According to r2SCAN+rVV10, La3CoSb (Pm-3m) has a closest La–Co contact distance of 2.62 Å and a closest La–Sb contact distance of 3.71 Å.
According to r2SCAN, V6C5 (P3112) has a K0 of 250 GPa.
At the r2SCAN level, trigonal Sc₂Pd₄GaAl (P3̄m1, No. 164) shows a closest Pd–Al contact distance of 2.57 Å, a closest Pd–Ga contact distance of 2.57 Å and a closest Sc–Pd contact distance of 2.83 Å.
At the r2SCAN level, orthorhombic La₄GaC (Cmc2₁, No. 36) shows a stiffness coefficient c11 of 74.8 GPa, a stiffness coefficient c12 of 37.0 GPa, a stiffness coefficient c13 of 27.2 GPa, a stiffness coefficient c22 of 53.5 GPa, a stiffness coefficient c23 of 22.1 GPa and a stiffness coefficient c33 of 56.6 GPa.
According to r2SCAN, YSc2Au2 (P4/mbm) has an ε′(633 nm) of -7.3 and an imaginary dielectric function ε2(633 nm) of 14.
According to r2SCAN, orthorhombic Ru₂InP (Pmmn, No. 59) has a Ru 4d electron count per atom (filled states) of 7.4, a barycentre of the filled part of the Ru 4d band referenced to the Fermi energy of -2.73 eV, an In 5s electron count per atom (filled states) of 1.1, a barycentre of the filled part of the In 5s band referenced to the Fermi energy of -5.87 eV, an In 5p electron count per atom (filled states) of 1.9 and a barycentre of the filled part of the In 5p band referenced to the Fermi energy of -3.36 eV.
At the r2SCAN+U+rVV10 level, monoclinic MnBrF (P2₁/m, No. 11) shows a magnetic moment per atom of 0.00 μ_B/atom.
According to r2SCAN, monoclinic Sc₃Mg₃In₂ (Pm, No. 6) has a resistivity–mean free path product along the worst axis of 29.3 ×10⁻¹⁶ Ω m².
At the r2SCAN+SOC level, hexagonal Sr₃AsP₂ (P6̄2m, No. 189) shows a valence-band spin splitting of 0.00 meV and a magnitude of the conduction-band spin splitting of 0.00 meV.
At the r2SCAN level, hexagonal VFeB₄ (P6/mmm, No. 191) shows a R(450 nm) of 51 %, a R(550 nm) of 59 %, a R(633 nm) of 63 % and a R(650 nm) of 63 %.
According to r2SCAN, tetragonal Be₂SnSiAs₄ (I4̄, No. 82) has an energy separation between the two highest valence bands of 0.00 eV.
At the r2SCAN+rVV10 level, CsPdScCl6 (P312) shows a NV (300 K) of 6.5e+20 cm^-3, a VB1–VB2 splitting in the spin channel of the VBM of 0.00 eV and an energy separation between the spin-up and spin-down valence-band maxima of 0.76 eV.
According to r2SCAN, Zr4SbAsP2 (P-6m2) has a Zr 4d electron count per atom (filled states) of 3.1, a barycentre of the filled part of the Zr 4d band referenced to the Fermi energy of -2.90 eV, a Sb 5s electron count per atom (filled states) of 1.5, a barycentre of the filled part of the Sb 5s band referenced to the Fermi energy of -9.73 eV, a Sb 5p electron count per atom (filled states) of 3.6 and a barycentre of the filled part of the Sb 5p band referenced to the Fermi energy of -2.95 eV.
According to HSE06, triclinic C₁₀H₁₀N₄S (P1̄, No. 2) has a theoretical band gap of 3.09 eV.
According to r2SCAN+rVV10, C14H16FeN2O6 (P21/c) has a theoretical lowest direct bandgap of 1.19 eV.
According to r2SCAN+U, tetragonal CuCoCrO₄ (P4₁22, No. 91) has an enthalpy of formation of -1.53 eV/atom.
At the r2SCAN+rVV10 level, cubic K₆PbI₈ (Fm3̄m, No. 225) shows a theoretical min. direct gap (incl. SOC) of 3.20 eV.
At the r2SCAN level, Sr4ZnTi3O12 (Im-3m) shows a K0 of 157 GPa.
According to r2SCAN, tetragonal Ag₉In₂Bi (P4/mmm, No. 123) has a magnitude of the Bi quadrupole coupling constant of 145 MHz and a highest Bi NQR frequency of 24.2 MHz.
According to r2SCAN, orthorhombic Sc₆Ru₅Sb (Immm, No. 71) has an interband ε2 averaged over 800–2500 nm of 39.
According to r2SCAN, rhombohedral Mg₃Cu₂Al₇ (R3̄m, No. 166) has an enthalpy of formation of -0.05 eV/atom.
According to r2SCAN shifted to the HSE06 gap, trigonal PdSb₂O₆ (P3̄1m, No. 162) has a direct optical absorption onset E_onset at 1 μm⁻¹ of 3.18 eV, a theoretical offset of the absorption onset above the band gap of 0.05 eV, a direct optical absorption onset E_onset at 10 μm⁻¹ of 3.24 eV, an α at 589 nm (direct transitions only) of 0.00 per μm and an ideal solar cell efficiency for a 0.5 μm thick absorber with direct absorption only of 2.9 %.
According to r2SCAN, tetragonal ThFe₄Al₈ (I4/mmm, No. 139) has a stiffness coefficient c11 of 269 GPa, a stiffness coefficient c12 of 45.6 GPa, a stiffness coefficient c13 of 37.9 GPa, a stiffness coefficient c33 of 278 GPa, a stiffness coefficient c44 of 66.3 GPa and a stiffness coefficient c66 of 79.7 GPa.
At the r2SCAN+rVV10 shifted to the HSE06 gap level, monoclinic Na₃Ac₂PuSe₆ (C2/m, No. 12) shows a direct optical absorption onset E_onset at 1 μm⁻¹ of 3.08 eV, a theoretical offset of the absorption onset above the band gap of 0.53 eV, a direct optical absorption onset E_onset at 10 μm⁻¹ of 4.18 eV, an α at 589 nm (direct transitions only) of 0.00 per μm and an ideal solar cell efficiency for a 0.5 μm thick absorber with direct absorption only of 2.1 %.
According to r2SCAN+rVV10, monoclinic Cu₂MgSiTe₃S (Cm, No. 8) has an effective hole mass along a direction tilted 11° from the normal to the b–c plane of 0.25 m0, a mh* (11° from c) of 1.2 m0 and a mh* (∥ b) of 2.3 m0.
According to r2SCAN, Nb3V2W4 (P-3m1) has an enthalpy of formation of -0.01 eV/atom.
According to r2SCAN, orthorhombic BaIrAl (Pnma, No. 62) has a Drude plasma frequency of 3.15 eV, a Fermi-surface rms average of vF of 4.62 ×10⁵ m/s, a ρ0 × λ of 25.1 ×10⁻¹⁶ Ω m², a minimum plasma frequency of 2.70 eV, a maximum Drude plasma frequency of 3.55 eV and a resistivity scaling figure of merit ρλ for the best axis of 20.3 ×10⁻¹⁶ Ω m².
At the r2SCAN level, orthorhombic EuIr₂B₂ (Fddd, No. 70) shows an interband ε2 averaged over 800–2500 nm of 27.
At the r2SCAN level, rhombohedral TlSc(BO₃)₂ (R3̄, No. 148) shows an energy separation between the two highest valence bands of 0.41 eV.
According to r2SCAN+rVV10, monoclinic Cs₂Au₂ThSe₄ (C2/m, No. 12) has a density-of-states mass of conduction electrons of 0.65 m0, an effective conduction band density of states (300 K) of 1.3e+19 cm^-3, an energy separation to the next conduction band of 0.13 eV, an effective mass (holes) of 0.58 m0, a density-of-states mass md* for holes of 1.5 m0 and a NV (300 K) of 4.8e+19 cm^-3.
According to r2SCAN, CaAu2S2 (I41/amd) has an effective mass of electrons in the (001) plane of 0.69 m0 and an effective electron mass in the c direction of 0.31 m0.
According to r2SCAN+U, NaBiMnF6 (P-31c) has a formation energy relative to the convex hull of 41 meV per atom, a ρ of 4.99 g/cc and a formation energy per atom including spin-orbit coupling of -2.727 eV/atom.